r2SCAN gives tetragonal HfCuP$_{2}$ (space group P4/nmm) an absolute value of the nuclear quadrupole coupling constant of copper of 3.22 MHz and a highest zero-field quadrupole resonance frequency of the Cu nuclei of 1.61 MHz. r²SCAN+rVV10 gives trigonal CsRbSn$_{2}$As$_{2}$ (space group P3m1) a valence-band hole effective mass within the ab plane of 1.0 mₑ and a m$_{h}$* along c of 0.16 mₑ. r2SCAN predicts that hexagonal Nb$_{6}$FeAs$_{2}$ (space group P$\bar{6}$2m) has a largest sphere-integrated spin magnetic moment of 1.03 μ_B. r2SCAN gives hexagonal SmAuIn (space group P$\bar{6}$2m) an imaginary part of the dielectric constant due to interband transitions at 3 eV of 20 and an imaginary part of the dielectric constant due to interband transitions at 5 eV of 6.3. r²SCAN+rVV10 shifted to the HSE06 gap predicts that orthorhombic CsAgCu$_{2}$I$_{4}$ (space group I222) has a n$_{a}$(589 nm) of 2.14, an index of refraction for b-polarized light (589 nm) of 2.05 and a refractive index along the c axis at 589 nm of 2.05. r2SCAN predicts that Ti6Bi2P (space group P-62m) (remark: metallic, and in good metals electrons carry most of the heat) has a ratio of bulk modulus to shear modulus of 2.31, a longitudinal sound velocity of 4.96 km/s, a transverse sound velocity of 2.60 km/s, an average acoustic velocity of 2.91 km/s, a characteristic Debye temperature Θ of 329 K and a minimum phonon thermal conductivity of 0.82 W m⁻¹ K⁻¹. HSE06 predicts that monoclinic MnIF$_{2}$ (space group C2/m) has a calculated band-gap energy of 0.0 eV. r²SCAN+U shifted to the HSE06 gap predicts that orthorhombic BaDy$_{2}$NiO$_{5}$ (space group Immm) (remark: 4f levels left out) has a photon energy hν at the 1 per micron onset of direct absorption of 4.57 eV, a calculated absorption onset relative to the band gap of 0.94 eV, a photon energy hν at the 10 per micron onset of direct absorption of 5.06 eV, an α$_{dir}$(589 nm) of 0.00 per μm and an ideal solar cell efficiency for a 0.5 μm thick absorber with direct absorption only of 0.0 %. r2SCAN gives trigonal BaRuTaO$_{6}$ (space group P312) an enthalpy of formation of -2.4 eV per atom. r2SCAN predicts that L12 TaRh$_{3}$ has a Re(ε) at 633 nm of 26 and an imaginary part of the relative permittivity at 633 nm of 37. r2SCAN gives monoclinic Fe$_{2}$Ni$_{3}$Ir$_{2}$ (space group C2/m) a 3d orbital population per Fe atom (occupied states) of 6.6, an occupied Fe 3d band centre relative to E$_{F}$ of -3.30 eV, a 3d orbital population per Ni atom (occupied states) of 8.8, an occupied Ni 3d band centre relative to E$_{F}$ of -2.24 eV, a 5d orbital population per Ir atom (occupied states) of 8.0 and an occupied Ir 5d band centre relative to E$_{F}$ of -3.53 eV. r2SCAN gives TiFeSi (space group Pnma) a D(E$_{F}$) of 0.25 per eV per atom. r2SCAN gives hexagonal Y$_{3}$PtAgAuIn$_{3}$ (space group P$\bar{6}$) a mean net atomic charge of Y from Bader analysis of 1.72 e, a mean net atomic charge of Pt from Bader analysis of -1.99 e, a mean net atomic charge of Ag from Bader analysis of -0.93 e, a mean net atomic charge of Au from Bader analysis of -1.67 e and a mean net atomic charge of In from Bader analysis of -0.19 e. r2SCAN gives orthorhombic La$_{2}$In$_{3}$Ge$_{3}$ (space group Pmmm) a principal component of the electric field gradient at the lanthanum site of 3.94 ×10²¹ V/m², an EFG asymmetry parameter η at the La site of 0.66, an absolute value of the nuclear quadrupole coupling constant of lanthanum of 19.6 MHz and a highest zero-field quadrupole resonance frequency of the La nuclei of 4.01 MHz. r2SCAN predicts that the Mössbauer hyperfine parameters of 99Ru in orthorhombic Nb$_{3}$MoRu$_{2}$ (space group Cmmm) has a ruthenium isomer shift referenced to metallic ruthenium of 0.02 mm/s, a ruthenium nuclear quadrupole coupling e²Qq of 0.33 mm/s, a principal component of the electric field gradient at the ruthenium site of 4.26 ×10²¹ V/m² and an EFG asymmetry parameter η at the Ru site of 0.07. r²SCAN+U predicts that LiCrV(PO4)2(OH)2 (space group P1) has a m$_{e}$* of 2.80 mₑ. r²SCAN+rVV10 gives triclinic C$_{16}$H$_{11}$CdIN$_{2}$O (space group P$\bar{1}$) an electron DOS effective mass of 4.1 mₑ, an effective density of states in the conduction band at 300 K of 2.1e+20 cm^-3, a splitting between the lowest and second-lowest conduction bands of 0.05 eV, a valence-band hole effective mass of 5.9 mₑ, a m$_{h}$* (DOS) of 6.4 mₑ and a N$_{V}$ (300 K) of 4.1e+20 cm^-3. r2SCAN predicts that the Mössbauer hyperfine parameters of 119Sn in cubic ScCoPtSn (space group F$\bar{4}$3m) has a Sn Mössbauer isomer shift with respect to CaSnO$_{3}$ or SnO$_{2}$ of 1.26 mm/s and an electric quadrupole splitting at the tin nucleus of 0.00 mm/s. r2SCAN gives monoclinic YRuGeSi (space group P2$_{1}$/m) an average interband dielectric loss factor ε″ over the 800–2500 nm band of 20. r2SCAN predicts that full-Heusler Rh$_{2}$MnGe has a plasma energy of 4.70 eV, a root-mean-square Fermi velocity of 6.51 ×10⁵ m/s, a ρλ of 15.5 ×10⁻¹⁶ Ω m² and a current spin polarisation P of 91 %. r2SCAN gives BaAlSi2 (space group Pnma) a plasma energy of 1.25 eV, a root-mean-square Fermi velocity of 2.81 ×10⁵ m/s, a ρλ of 98.6 ×10⁻¹⁶ Ω m², a minimum plasma frequency of 0.90 eV, a highest plasma frequency ω$_{p}$ in any direction of 1.75 eV and a figure of merit ρλ along the optimal transport axis of 57.3 ×10⁻¹⁶ Ω m². r2SCAN predicts that orthorhombic CoPt$_{3}$ (space group Cmmm) has a μ_0M_s of 0.62 T and a spin polarization at the Fermi level of -1 %. In the lab, CoPt3 (Pm-3m) shows a saturation magnetisation of 0.377 T. r2SCAN gives monoclinic CaYb(CN$_{2}$)Cl$_{2}$ (space group Cm) a mean net atomic charge of Ca from Bader analysis of 1.60 e, a mean net atomic charge of Yb from Bader analysis of 1.63 e, a mean net atomic charge of C from Bader analysis of 1.74 e, a mean net atomic charge of N from Bader analysis of -1.67 e and a mean net atomic charge of Cl from Bader analysis of -0.82 e. r2SCAN gives Sr2AuGa3 (space group P-6m2) a mean net atomic charge of Sr from Bader analysis of 1.40 e, a mean net atomic charge of Au from Bader analysis of -1.29 e and a mean net atomic charge of Ga from Bader analysis of -0.50 e. r²SCAN+rVV10 predicts that monoclinic AuSnAsTe$_{3}$ (space group P2$_{1}$/m) has a ΔE$_{hull}$ of 97 meV/atom, an energy of cohesion of 3.01 eV per atom, a ρ of 7.68 g/cm^3 and a formation energy E$_{f}$ calculated with spin–orbit coupling (SOC) of -0.026 eV per atom. r²SCAN+rVV10 predicts that monoclinic BaVSe$_{3}$ (space group P2$_{1}$/m) has an average Bader volume of Ba of 27.9 Å³, an average Bader volume of V of 10.5 Å³ and an average Bader volume of Se of 32.6 Å³. HSE06 gives Mg2CrTa2O8 (space group P-1) a calculated band-gap energy of 2.8 eV. r2SCAN gives hexagonal Rh₃ErB₂ (space group P6/mmm, #191) an elastic stiffness C11 of 408 GPa, an elastic stiffness C12 of 121 GPa, an elastic stiffness C13 of 172 GPa, an elastic stiffness C33 of 329 GPa and an elastic stiffness C44 of 109 GPa. r2SCAN gives Cu2HfSeS2 (space group C2/m) an electron effective mass along b of 0.33 mₑ, an effective mass m$_{n}$* for electrons 12° away from [101] of 1.1 mₑ and an electron effective mass at 25° from the c axis of 2.2 mₑ. r2SCAN predicts that monoclinic Cu$_{2}$AgAu$_{2}$Ga$_{2}$ (space group C2/m) has a plasma energy of 6.77 eV, a root-mean-square Fermi velocity of 10.2 ×10⁵ m/s, a ρλ of 11.4 ×10⁻¹⁶ Ω m², a minimum plasma frequency of 6.12 eV, a highest plasma frequency ω$_{p}$ in any direction of 7.45 eV and a figure of merit ρλ along the optimal transport axis of 9.72 ×10⁻¹⁶ Ω m². r²SCAN+U predicts that rhombohedral MnCoLi₂Cl₆ (space group R3, #146) has a calculated band-gap energy of 3.0 eV. r2SCAN predicts that monoclinic Sc$_{4}$GaPSe$_{2}$ (space group P2/m) (remark: metallic, and in good metals electrons carry most of the heat) has a ratio of bulk modulus to shear modulus of 1.61, a longitudinal sound velocity of 5.82 km/s, a transverse sound velocity of 3.39 km/s, an average acoustic velocity of 3.76 km/s, a characteristic Debye temperature Θ of 411 K and a minimum phonon thermal conductivity of 0.94 W m⁻¹ K⁻¹.